Q: What does PBEsol on HSE06 geometries give for a substitutional Au dopant paired with interstitial O (Au_Si–O_i) in c-elemental silicon (charge 0, spin 1/2, about Cs symmetry, nucleus: Si with 1 O at 1.62 Å, 2 Si at 2.33 Å and 1 Au at 2.42 Å, 3.99 Å from the atom with the most spin)?
A: The Voronoi atomic spin population ρ is 0.014 electrons.